We ran r²SCAN on an O atom (neighbours Zn at 1.94 Å (which has 4 O), Zn at 1.94 Å (4 O), Zn at 2.02 Å (4 O), In at 2.22 Å (4 O); 2.97 Å from the defect) at an O vacancy (charge +1; the missing O was bonded to 1 In and 3 Zn; nearest metals In at 1.8 Å, Zn at 2.2 Å, Zn at 2.4 Å, Zn at 2.5 Å and Ga at 3.5 Å) in amorphous InGaZnO4 cooled from the melt at 270 K/ps (remark: a learned potential made the glass; it may ionize in a larger cell; this form is never the stable one in HSE06) and found that its net s spin on the atom (in its PAW sphere) is 0.010 electrons and its net p spin on the atom (in its PAW sphere) is 0.084 electrons. We ran LAK on r²SCAN geometries on a Ga atom (neighbours O at 1.81, 1.83, 1.85 and 1.92 Å; nearest metal Zn at 2.78 Å; 3.01 Å from the defect) at interstitial H (charge 0; as H on metal; nearest metals Zn at 1.7 Å, Zn at 2.0 Å, Ga at 3.0 Å, Ga at 3.1 Å and Ga at 3.1 Å) in amorphous Ga-Zn-O with Ga:Zn = 1:1 (remark: a learned potential made the glass; this form is never the stable one in HSE06) and found that its net s spin on the atom (in its PAW sphere) is -0.002 electrons, its net p spin on the atom (in its PAW sphere) is -0.002 electrons and its net d spin on the atom (in its PAW sphere) is 0.002 electrons. We ran HSE06 on r²SCAN geometries on an O atom (neighbours Ga at 1.85 Å (which has 4 O), Ga at 1.85 Å (4 O), In at 2.13 Å (4 O); 2.86 Å from the defect) at an O vacancy (charge +1; the missing O was bonded to 1 In and 2 Ga; nearest metals Ga at 1.8 Å, In at 2.0 Å, Ga at 2.5 Å, Ga at 3.4 Å and Ga at 3.5 Å) in amorphous In-Ga-O with In:Ga = 1:5 (remark: a learned potential made the glass) and found that its net s spin on the atom (in its PAW sphere) is 0.010 electrons and its net p spin on the atom (in its PAW sphere) is 0.057 electrons. We ran r²SCAN on an O atom (neighbours Zn at 1.84 Å (which has 3 O), Zn at 1.97 Å (4 O), In at 2.00 Å (4 O); 3.33 Å from the defect) at an O vacancy (charge +1; the missing O was bonded to 1 In, 1 Ga and 2 Zn; nearest metals In at 1.8 Å, Zn at 2.2 Å, Zn at 2.6 Å, Ga at 3.0 Å and Ga at 3.6 Å) in amorphous In-Ga-Zn oxide (In:Ga:Zn = 3:1:2) (remark: a learned potential made the glass; this form is never the stable one in HSE06) and found that its net s spin on the atom (in its PAW sphere) is 0.002 electrons and its net p spin on the atom (in its PAW sphere) is 0.047 electrons. When a Ga atom (neighbours O at 1.79, 1.80 and 1.89 Å; nearest metal Ga at 2.91 Å; 1.62 Å from the defect) at an O vacancy (charge +1; the missing O was bonded to 2 Ga and 1 Zn; nearest metals Ga at 1.6 Å, Ga at 1.9 Å, Zn at 2.1 Å, Zn at 3.8 Å and Ga at 3.8 Å) in amorphous In-Ga-Zn oxide (In:Ga:Zn = 1:3:2) is calculated with HSE06 on r²SCAN geometries (remark: a learned potential made the glass; this form is never the stable one in HSE06), the net s spin on the atom (in its PAW sphere) is 0.034 electrons, the net p spin on the atom (in its PAW sphere) is 0.063 electrons and the net d spin on the atom (in its PAW sphere) is 0.017 electrons. When a Ga atom (neighbours O at 1.86, 1.89, 1.90 and 1.95 Å; nearest metal Ga at 2.90 Å; 2.39 Å from the defect) at an O vacancy holding one H (charge 0; as H on metal; the missing O was bonded to 1 In and 3 Ga; nearest metals Ga at 1.8 Å, Ga at 2.0 Å, Ga at 2.4 Å, In at 2.5 Å and Ga at 3.3 Å) in amorphous mixed oxide of indium, gallium and zinc in the atomic proportions 1:4:1 is calculated with r²SCAN (remark: a learned potential made the glass; this form is never the stable one in HSE06), the net s spin on the atom (in its PAW sphere) is 0.017 electrons, the net p spin on the atom (in its PAW sphere) is 0.028 electrons and the net d spin on the atom (in its PAW sphere) is 0.015 electrons. When an In atom (neighbours O at 2.04, 2.07, 2.07 and 2.13 Å; nearest metal Ga at 3.23 Å; 4.82 Å from the defect) at an O vacancy holding two H (charge +1; as two H on metals; the missing O was bonded to 1 In and 2 Ga; nearest metals Ga at 1.8 Å, In at 2.4 Å, In at 3.1 Å, Ga at 3.3 Å and Ga at 3.4 Å) in amorphous In-Ga-O with In:Ga = 1:2 is calculated with LAK on r²SCAN geometries (remark: a learned potential made the glass; this form is never the stable one in HSE06), the net s spin on the atom (in its PAW sphere) is 0.001 electrons, the net p spin on the atom (in its PAW sphere) is 0.001 electrons and the net d spin on the atom (in its PAW sphere) is 0.000 electrons. We ran r²SCAN on a Zn atom (neighbours O at 1.91, 1.94 and 1.94 Å; nearest metal In at 2.99 Å; 2.21 Å from the defect) at an O vacancy (charge +1; the missing O was bonded to 2 In and 2 Zn; nearest metals In at 1.7 Å, Zn at 2.2 Å, Zn at 2.5 Å, In at 2.6 Å and Zn at 2.9 Å) in amorphous In-Zn oxide (In:Zn = 1:2) (remark: a learned potential made the glass; it may ionize in a larger cell; this form is never the stable one in HSE06) and found that its net s spin on the atom (in its PAW sphere) is 0.012 electrons, its net p spin on the atom (in its PAW sphere) is 0.026 electrons and its net d spin on the atom (in its PAW sphere) is 0.016 electrons. When an In atom (neighbours O at 2.11, 2.13, 2.14, 2.15 and 2.24 Å; nearest metal Zn at 3.23 Å; 5.23 Å from the defect) at an O vacancy (charge +1; the missing O was bonded to 2 Ga and 2 Zn; nearest metals Ga at 1.9 Å, Zn at 2.4 Å, Zn at 2.4 Å, Ga at 2.7 Å and Ga at 3.5 Å) in amorphous mixed oxide of indium, gallium and zinc in the atomic proportions 1:3:6 is calculated with HSE06 on r²SCAN geometries (remark: a learned potential made the glass; this form is never the stable one in HSE06), the net s spin on the atom (in its PAW sphere) is 0.001 electrons, the net p spin on the atom (in its PAW sphere) is 0.000 electrons and the net d spin on the atom (in its PAW sphere) is 0.000 electrons. We ran HSE06 on r²SCAN geometries on a Ga atom (neighbours O at 1.79, 1.89, 1.89 and 1.89 Å; nearest metal Ga at 2.84 Å; 4.25 Å from the defect) at an O vacancy (charge +1; the missing O was bonded to 3 Ga; nearest metals Ga at 1.8 Å, Ga at 1.9 Å, Ga at 2.7 Å, Ga at 3.4 Å and Zn at 3.4 Å) in amorphous Ga-Zn-O with Ga:Zn = 2:1 (remark: a learned potential made the glass; this form is never the stable one in HSE06) and found that its net s spin on the atom (in its PAW sphere) is 0.004 electrons, its net p spin on the atom (in its PAW sphere) is 0.004 electrons and its net d spin on the atom (in its PAW sphere) is 0.001 electrons. We ran HSE06 on r²SCAN geometries on an H atom (neighbours Ga at 1.64 Å (which has 4 O), In at 2.14 Å (5 O); nearest O at 2.49 and 2.56 Å) at an O vacancy holding one H (charge 0; as H on metal; the missing O was bonded to 1 In and 2 Ga; nearest metals In at 1.6 Å, Ga at 2.0 Å, Ga at 2.7 Å, Ga at 3.5 Å and In at 3.7 Å) in amorphous In-Ga-O with In:Ga = 1:1 (remark: a learned potential made the glass; this form is never the stable one in HSE06) and found that its net s spin on the atom (in its PAW sphere) is 0.003 electrons. We ran r²SCAN on a Ga atom (neighbours O at 1.90, 1.94, 1.95, 1.97 and 1.98 Å; nearest metal Ga at 2.76 Å; 4.47 Å from the defect) at an O vacancy (charge +1; the missing O was bonded to 3 Ga; nearest metals Ga at 1.9 Å, Ga at 2.3 Å, Ga at 2.9 Å, Ga at 3.2 Å and Ga at 3.5 Å) in amorphous-phase Ga2O3 (remark: a learned potential made the glass; this form is never the stable one in HSE06) and found that its net s spin on the atom (in its PAW sphere) is 0.001 electrons, its net p spin on the atom (in its PAW sphere) is -0.001 electrons and its net d spin on the atom (in its PAW sphere) is 0.000 electrons. When an In atom (neighbours O at 2.08, 2.08, 2.13, 2.20 and 2.22 Å; nearest metal Ga at 3.18 Å; 4.36 Å from the defect) at an O vacancy (charge +1; the missing O was bonded to 3 In and 1 Ga; nearest metals Ga at 1.7 Å, In at 2.2 Å, In at 2.5 Å, In at 2.9 Å and In at 3.4 Å) in amorphous In-Ga-Zn oxide (In:Ga:Zn = 3:1:1) is calculated with r²SCAN (remark: a learned potential made the glass; this form is never the stable one in HSE06), the net s spin on the atom (in its PAW sphere) is 0.002 electrons, the net p spin on the atom (in its PAW sphere) is 0.000 electrons and the net d spin on the atom (in its PAW sphere) is 0.000 electrons. When a Zn atom (neighbours O at 1.88, 1.90 and 1.92 Å; nearest metal Zn at 3.00 Å; 2.13 Å from the defect) at an O vacancy (charge +1; the missing O was bonded to 1 In, 1 Ga and 1 Zn; nearest metals Ga at 1.8 Å, Zn at 2.1 Å, In at 2.4 Å, Zn at 3.3 Å and Zn at 3.8 Å) in amorphous mixed oxide of indium, gallium and zinc in the atomic proportions 5:1:6 is calculated with r²SCAN (remark: a learned potential made the glass; it may ionize in a larger cell; this form is never the stable one in HSE06), the net s spin on the atom (in its PAW sphere) is 0.004 electrons, the net p spin on the atom (in its PAW sphere) is 0.010 electrons and the net d spin on the atom (in its PAW sphere) is 0.009 electrons. We ran LAK on r²SCAN geometries on a Ga atom (neighbours O at 1.84, 1.87 and 1.95 Å; nearest metal Zn at 2.94 Å; 1.9 Å from the defect) with the most spin in its sphere at an O vacancy (charge +1; the missing O was bonded to 3 Ga; nearest metals Ga at 1.8 Å, Ga at 1.9 Å, Ga at 2.1 Å, Zn at 2.7 Å and Ga at 3.6 Å) in amorphous mixed oxide of indium, gallium and zinc in the atomic proportions 1:2:1 (remark: a learned potential made the glass; this form is never the stable one in HSE06) and found that its net s spin on the atom (in its PAW sphere) is 0.143 electrons, its net p spin on the atom (in its PAW sphere) is 0.125 electrons and its net d spin on the atom (in its PAW sphere) is 0.004 electrons. We ran LAK on r²SCAN geometries on a Zn atom (neighbours O at 1.92, 1.92 and 2.04 Å; nearest metal Zn at 2.69 Å; 1.98 Å from the defect) at an O vacancy (charge +1; the missing O was bonded to 1 In and 3 Zn; nearest metals Zn at 2.0 Å, In at 2.0 Å, Zn at 2.3 Å, Zn at 2.4 Å and Zn at 3.6 Å) in amorphous In-Zn-O with In:Zn = 1:5 (remark: a learned potential made the glass; this form is never the stable one in HSE06) and found that its net s spin on the atom (in its PAW sphere) is 0.019 electrons, its net p spin on the atom (in its PAW sphere) is 0.035 electrons and its net d spin on the atom (in its PAW sphere) is 0.012 electrons. When a Zn atom (neighbours O at 1.92, 1.96, 1.99 and 2.04 Å; nearest metal Zn at 2.62 Å; 2.15 Å from the defect) at an O vacancy (charge +1; the missing O was bonded to 1 In and 3 Zn; nearest metals In at 1.9 Å, Zn at 2.2 Å, Zn at 2.5 Å, Zn at 2.5 Å and In at 3.3 Å) in amorphous In-Zn-O with In:Zn = 1:3 is calculated with r²SCAN (remark: a learned potential made the glass; it may ionize in a larger cell; this form is never the stable one in HSE06), the net s spin on the atom (in its PAW sphere) is 0.002 electrons, the net p spin on the atom (in its PAW sphere) is 0.003 electrons and the net d spin on the atom (in its PAW sphere) is 0.010 electrons. We ran r²SCAN on a Ga atom (neighbours O at 1.85, 1.87 and 1.87 Å; H at 1.61 Å; nearest metal Ga at 2.79 Å; 1.61 Å from the defect) at an O vacancy holding one H (charge 0; as H on metal; the missing O was bonded to 2 Ga and 1 Zn; nearest metals Ga at 1.6 Å, Ga at 1.8 Å, Zn at 2.2 Å, Ga at 2.9 Å and Ga at 3.1 Å) in amorphous Ga-Zn-O with Ga:Zn = 5:1 (remark: a learned potential made the glass; it may ionize in a larger cell; this form is never the stable one in HSE06) and found that its net s spin on the atom (in its PAW sphere) is -0.009 electrons, its net p spin on the atom (in its PAW sphere) is 0.006 electrons and its net d spin on the atom (in its PAW sphere) is 0.020 electrons. We ran r²SCAN on an O atom (neighbours In at 2.11 Å (which has 5 O), Ga at 2.14 Å (5 O), In at 2.20 Å (6 O), In at 2.36 Å (4 O); 3.3 Å from the defect) at an O vacancy holding one H (charge 0; as H on metal; the missing O was bonded to 1 In and 2 Ga; nearest metals In at 1.8 Å, Ga at 1.9 Å, Ga at 2.4 Å, Zn at 2.8 Å and In at 3.0 Å) in amorphous mixed oxide of indium, gallium and zinc in the atomic proportions 2:3:1 (remark: a learned potential made the glass; this form is never the stable one in HSE06) and found that its net s spin on the atom (in its PAW sphere) is 0.008 electrons and its net p spin on the atom (in its PAW sphere) is 0.064 electrons. When an In atom (neighbours O at 2.08, 2.13, 2.13, 2.15 and 2.33 Å; nearest metal Zn at 2.99 Å; 5.32 Å from the defect) at an O vacancy (charge +1; the missing O was bonded to 2 In, 1 Ga and 1 Zn; nearest metals In at 1.9 Å, Zn at 2.2 Å, Ga at 2.3 Å, In at 2.8 Å and Zn at 3.7 Å) in amorphous In-Ga-Zn oxide (In:Ga:Zn = 2:1:3) is calculated with r²SCAN (remark: a learned potential made the glass; this form is never the stable one in HSE06), the net s spin on the atom (in its PAW sphere) is 0.002 electrons, the net p spin on the atom (in its PAW sphere) is 0.001 electrons and the net d spin on the atom (in its PAW sphere) is 0.000 electrons. When an In atom (neighbours O at 2.01, 2.19, 2.19, 2.20 and 2.47 Å; H at 1.95 Å; nearest metal Zn at 2.96 Å; 1.95 Å from the defect) at an O vacancy holding two H (charge +1; as two H on metals; the missing O was bonded to 4 In and 1 Zn; nearest metals Zn at 1.9 Å, In at 2.4 Å, In at 2.6 Å, In at 2.8 Å and In at 2.8 Å) in amorphous In-Zn-O with In:Zn = 5:1 is calculated with HSE06 on r²SCAN geometries (remark: a learned potential made the glass; the structure isn't a minimum in HSE06; this form is never the stable one in HSE06), the net s spin on the atom (in its PAW sphere) is 0.010 electrons, the net p spin on the atom (in its PAW sphere) is 0.013 electrons and the net d spin on the atom (in its PAW sphere) is 0.016 electrons. When a Ga atom (neighbours O at 1.84, 1.86, 1.88 and 1.91 Å; H at 1.91 Å; nearest metal Zn at 2.87 Å; 1.91 Å from the defect) at interstitial H (charge 0; as H on metal; nearest metals Ga at 1.9 Å, In at 2.4 Å, In at 2.5 Å, In at 2.6 Å and Ga at 2.9 Å) in amorphous In-Ga-Zn oxide (In:Ga:Zn = 3:2:1) is calculated with HSE06 on r²SCAN geometries (remark: a learned potential made the glass; this form is never the stable one in HSE06), the net s spin on the atom (in its PAW sphere) is -0.011 electrons, the net p spin on the atom (in its PAW sphere) is -0.007 electrons and the net d spin on the atom (in its PAW sphere) is 0.020 electrons. When an O atom (neighbours Ga at 1.86 Å (which has 4 O), Zn at 2.11 Å (4 O), Zn at 2.30 Å (5 O), In at 2.39 Å (6 O); 2.46 Å from the defect) at interstitial H (charge 0; as H on metal; nearest metals Zn at 1.7 Å, Ga at 2.0 Å, In at 2.9 Å, In at 3.0 Å and Ga at 3.2 Å) in amorphous mixed oxide of indium, gallium and zinc in the atomic proportions 2:1:2 is calculated with r²SCAN (remark: a learned potential made the glass; the structure isn't a minimum in HSE06; this form is never the stable one in HSE06), the net s spin on the atom (in its PAW sphere) is 0.005 electrons and the net p spin on the atom (in its PAW sphere) is 0.140 electrons. When an O atom (neighbours Zn at 1.95 Å (which has 3 O), Zn at 1.96 Å (4 O), Zn at 2.10 Å (4 O), Zn at 2.17 Å (5 O); 2.36 Å from the defect) at an O vacancy (charge +1; the missing O was bonded to 1 Ga and 2 Zn; nearest metals Zn at 1.5 Å, Zn at 1.8 Å, Ga at 2.9 Å, Zn at 3.0 Å and Zn at 3.5 Å) in amorphous Ga-Zn-O with Ga:Zn = 1:5 is calculated with r²SCAN (remark: a learned potential made the glass; it may ionize in a larger cell; this form is never the stable one in HSE06), the net s spin on the atom (in its PAW sphere) is 0.007 electrons and the net p spin on the atom (in its PAW sphere) is 0.056 electrons. When an In atom (neighbours O at 2.07, 2.09, 2.11, 2.13 and 2.36 Å; nearest metal In at 3.26 Å; 1.96 Å from the defect) at an O vacancy holding one H (charge 0; as H on metal; the missing O was bonded to 4 In; nearest metals In at 1.9 Å, In at 2.0 Å, In at 2.4 Å, In at 3.8 Å and In at 3.8 Å) in amorphous In-Ga-O with In:Ga = 3:1 is calculated with r²SCAN (remark: a learned potential made the glass; it may ionize in a larger cell; this form is never the stable one in HSE06), the net s spin on the atom (in its PAW sphere) is 0.015 electrons, the net p spin on the atom (in its PAW sphere) is 0.012 electrons and the net d spin on the atom (in its PAW sphere) is 0.006 electrons. When a Zn atom (neighbours O at 1.94, 1.99, 2.07 and 2.08 Å; H at 1.86 Å; nearest metal Zn at 2.90 Å; 1.86 Å from the defect) at an O vacancy holding two H (charge +1; as two H on metals; the missing O was bonded to 1 Ga and 2 Zn; nearest metals Ga at 1.9 Å, Zn at 2.0 Å, Zn at 2.2 Å, Zn at 3.2 Å and Ga at 3.3 Å) in amorphous In-Ga-Zn oxide (In:Ga:Zn = 1:1:2) is calculated with r²SCAN (remark: a learned potential made the glass; the structure isn't a minimum in HSE06; this form is never the stable one in HSE06), the net s spin on the atom (in its PAW sphere) is -0.007 electrons, the net p spin on the atom (in its PAW sphere) is 0.000 electrons and the net d spin on the atom (in its PAW sphere) is 0.051 electrons. We ran HSE06 on r²SCAN geometries on an In atom (neighbours O at 2.10, 2.11, 2.14, 2.17, 2.21 and 2.34 Å; nearest metal Zn at 3.12 Å; 2.91 Å from the defect) at interstitial H (charge 0; as H on metal; nearest metals Zn at 1.8 Å, Zn at 1.9 Å, Zn at 2.4 Å, In at 2.6 Å and In at 2.9 Å) in amorphous In-Zn-O with In:Zn = 2:1 (remark: a learned potential made the glass; the structure isn't a minimum in HSE06; this form is never the stable one in HSE06) and found that its net s spin on the atom (in its PAW sphere) is -0.002 electrons, its net p spin on the atom (in its PAW sphere) is -0.003 electrons and its net d spin on the atom (in its PAW sphere) is -0.001 electrons. We ran HSE06 on r²SCAN geometries on an O atom (neighbours Zn at 1.91 Å (which has 4 O), Zn at 1.94 Å (4 O), Zn at 1.95 Å (3 O), Zn at 2.09 Å (4 O); 3.51 Å from the defect) at an O vacancy (charge +1; the missing O was bonded to 4 Zn; nearest metals Zn at 1.9 Å, Zn at 2.1 Å, Zn at 2.3 Å, Zn at 3.1 Å and In at 3.5 Å) in amorphous mixed oxide of indium, gallium and zinc in the atomic proportions 1:1:4 (remark: a learned potential made the glass; this form is never the stable one in HSE06) and found that its net s spin on the atom (in its PAW sphere) is 0.004 electrons and its net p spin on the atom (in its PAW sphere) is 0.036 electrons. When an In atom (neighbours O at 2.15, 2.17 and 2.18 Å; H at 1.96 Å; nearest metal In at 2.99 Å; 1.79 Å from the defect) with the most spin in its sphere at an O vacancy holding one H (charge 0; as H on metal; the missing O was bonded to 2 In and 1 Zn; nearest metals In at 1.8 Å, Zn at 2.0 Å, In at 2.2 Å, In at 3.5 Å and Ga at 3.5 Å) in amorphous mixed oxide of indium, gallium and zinc in the atomic proportions 4:2:3 is calculated with r²SCAN (remark: a learned potential made the glass; it may ionize in a larger cell; this form is never the stable one in HSE06), the net s spin on the atom (in its PAW sphere) is 0.074 electrons, the net p spin on the atom (in its PAW sphere) is 0.050 electrons and the net d spin on the atom (in its PAW sphere) is 0.011 electrons.